Simulation summary

| formula | symmetry | case | theory | remark | result |
|---|---|---|---|---|---|
| orthorhombic TiGeTe<sub>4</sub> | Cmc2<sub>1</sub> | electrons as charge carriers | r2SCAN + spin-orbit coupling | The undoped crystal's own electrons and holes change the coefficient by 10 μV/K or more up to 10¹⁸ per cm³ at 300 K, up to 10¹⁹ at 600 K and up to 10²⁰ at 900 K, and the second set's often at heavier doping and lower temperature too. Those values, of which some even have their sign reversed, hang on the gap, and on giving electrons and holes the same relaxation time. r2SCAN usually makes a gap too narrow | S (600 K, doping 1e+18 cm⁻³) -6 μV/K |
| tetragonal Ru<sub>3</sub>V<sub>2</sub>Ti | P4/mmm | - | DFT (r2SCAN) | - | DOS at E<sub>F</sub> 0.71 per eV per atom |
| C2H6N4O4PRb | Fdd2 | - | r2SCAN+rVV10 | - | u<sub>rms</sub>(P) along a at 298 K 0.110 angstrom; r.m.s. amplitude of vibration of phosphorus parallel to the b axis at 298 K 0.098 angstrom; r.m.s. amplitude of thermal vibration of P along the c-axis at T = 298 K 0.112 angstrom; u<sub>rms</sub>(O) along a at 298 K 0.132 angstrom; r.m.s. amplitude of vibration of oxygen parallel to the b axis at 298 K 0.121 angstrom; r.m.s. amplitude of thermal vibration of O along the c-axis at T = 298 K 0.144 angstrom |
| tetragonal In<sub>4</sub>Mg | P4/mmm | - | DFT (r2SCAN) | - | energy above hull (E<sub>hull</sub>) 20 meV per atom |
| monoclinic TiFeZnLaO<sub>6</sub> | Pc | - | r2SCAN + spin-orbit coupling | - | orbital moment μ<sub>L</sub> of Fe for spins parallel to [1 0 0.13] 0.016 Bohr magnetons; orbital moment μ<sub>L</sub> of Fe for spins parallel to [0.71 0 1] 0.016 Bohr magnetons |
| vertical PdS<sub>2</sub>/BiTeI heterostructure of monolayers | - | - | r2SCAN+rVV10 with HSE06 band edges | - | ΔE<sub>c</sub> (top layer relative to the bottom layer) 1.374 eV |
| orthorhombic AuPd<sub>6</sub>Mn<sub>2</sub> | Fmmm | 197Au Mössbauer resonance | DFT (r2SCAN) | - | QS(Au) -0.78 mm/s; electric field gradient V<sub>zz</sub> at Au -7.34 ×10²¹ V/m²; Au-site field-gradient asymmetry parameter 0.15 |
| rhombohedral Nb<sub>6</sub>LuCl<sub>18</sub> | R-3 | - | r2SCAN+rVV10 | - | minimum niobium–chlorine bond distance d<sub>min</sub> 2.43 angstrom; minimum lutetium–chlorine bond distance d<sub>min</sub> 2.59 angstrom |
| orthorhombic Zn<sub>2</sub>FeZr | Cmcm | - | r2SCAN + spin-orbit coupling | - | anisotropy constant K 0.017 MJ/m³; magnetocrystalline anisotropy energy 0.0067 meV per magnetic atom |
| tetragonal MnK<sub>2</sub>Br<sub>4</sub>Cl<sub>2</sub> | I4/mmm | - | r2SCAN + spin-orbit coupling | - | orbital moment of Br for c-axis magnetisation 0.015 Bohr magnetons |
| Zr3Rh2PtAl3 | P-62m | - | DFT (r2SCAN) | - | electric field gradient V<sub>zz</sub> at Pt 20.0 ×10²¹ V/m²; Pt-site field-gradient asymmetry parameter 0.00 |
| orthorhombic Zn<sub>5</sub>Au<sub>2</sub>Ba | Immm | - | DFT (r2SCAN) | - | Au quadrupolar coupling magnitude 135 MHz; highest Au NQR frequency 67.7 MHz |
| hexagonal GaIrTa | P-6m2 | - | DFT (r2SCAN) | - | electric field gradient V<sub>zz</sub> at Ir 11.5 ×10²¹ V/m²; Ir-site field-gradient asymmetry parameter 0.00 |
| tetragonal In<sub>3</sub>CoSc<sub>4</sub> | P4/mmm | - | r2SCAN + spin-orbit coupling | - | anisotropy constant K -0.038 MJ/m³; magnetocrystalline anisotropy energy -0.039 meV per magnetic atom |
| wurtzite BeO | P63mc | V on Be's site, in the growth that favours it most | r2SCAN with HSE06 band edges | - | E<sub>f</sub>(q = +1, E<sub>F</sub> = E<sub>VBM</sub>) -1.99 eV |
| Pd3Cu3Au2 | Pmmm | 197Au Mössbauer spectrum | DFT (r2SCAN) | - | QS(Au) 0.85 mm/s; electric field gradient V<sub>zz</sub> at Au 7.28 ×10²¹ V/m²; Au-site field-gradient asymmetry parameter 0.81 |
| alpha-quartz germanium dioxide | P3<sub>1</sub>21 | Vac<sub>O</sub>-Vac<sub>O</sub> pair | hybrid DFT (HSE06) | v_O–v_O(+4) may not be converged | μ<sub>spin</sub>(q = +4) 0 Bohr magnetons |
| P-3m1 Ta2C(10-10) on I41md NbP(001) | - | - | r2SCAN+rVV10 | the work of separation and contact potential missed their lab checks | work of separation (WoS) 3.76 J m⁻²; junction contact potential 0.61 eV |
| CaPd2As2 | I4/mmm | - | DFT (r2SCAN) | - | luminous transmittance T<sub>lum</sub> for a 10 nm thin film 38 % |
| tetragonal CoFe<sub>4</sub>SiB<sub>2</sub> | I4/mcm | - | r2SCAN + spin-orbit coupling | - | anisotropy constant K 0.17 MJ/m³; magnetocrystalline anisotropy energy 0.016 meV per magnetic atom; μ₀H_K 0.27 T; magnetic hardness parameter κ 0.30; theoretical limit of the magnetic energy product (BH)_max 273 kJ/m³ |
| monoclinic AuMgBiTe<sub>3</sub> | P2<sub>1</sub>/m | - | r2SCAN+rVV10 | - | electric field gradient V<sub>zz</sub> at Au 30.1 ×10²¹ V/m²; Au-site field-gradient asymmetry parameter 0.83; Au quadrupolar coupling magnitude 398 MHz; highest Au NQR frequency 221 MHz |
| Ca2Ta2O7 | Fd-3m | - | DFT (r2SCAN) | - | electron polaron mass 1.5 mₑ; hole effective mass including the polaron correction 8.4 mₑ |
| orthorhombic praseodymium borate (PrBO<sub>3</sub>) | Pnma | point defect B<sub>i</sub> | hybrid DFT (HSE06) | 4f levels left out | charge-state transition level (3+/1+) referenced to the VBM 3.90 eV; charge-state transition level (3+/1+) under the CBM 2.44 eV |
| orthorhombic Sr<sub>2</sub>Sb<sub>2</sub>Se<sub>5</sub> | Ima2 | - | r2SCAN+rVV10 | - | theoretical band gap with SOC 0.42 eV |